First-principles data

CCHCO* → CHC* + CO* on Mo(110) by rev-vdW-DF2 (remark: not checked against measurements) → reaction energy E_rxn, non-interacting separate adsorbates -0.60 eV
wurtzite BeO, Ru interstitial by DD-RSH-CAM (remark: a lower state may be missing; less sure for a partly filled d or f shell; the host's gap may be too wide; this method missed its lab check) → acceptor ionization energy (0/−1) 7.95 eV, (0/−1) thermodynamic transition level below the conduction band edge 3.72 eV, (−1/−2) thermodynamic transition level above the valence band edge 8.55 eV, (−1/−2) thermodynamic transition level below the conduction band edge 3.12 eV, (−2/−4) thermodynamic transition level above the valence band edge 9.82 eV, (−2/−4) thermodynamic transition level below the conduction band edge 1.85 eV
gas-phase unimolecular decomposition of the TiOF cation to TiF + O⁺ by ωB97M-V//ωB97X-D3(BJ) (remark: not checked against measurements) → energy change on dissociation at 0 K 12.53 eV
α-cristobalite SiO2(101) with 4.9 single silanols per nm², etch step (*O)3SiCl + HF(g) + H2O(g) → (*O)2SiClF + *OH + H2O(g) (HF breaking the Si-O back bond, with H2O as the proton's relay), 1.63 nm² cell by HSE06-D3(BJ)//r2SCAN+rVV10 with a CCSD(T) cluster correction (remark: r2SCAN+rVV10 missed its lab check on barriers; a higher saddle may lie on the way; a lower path may exist) → E_act (adsorbed reactants → TS) 1.74 eV, ΔE‡ measured from the separated reactants 0.53 eV, E(TS) − E(adsorbed products) 0.62 eV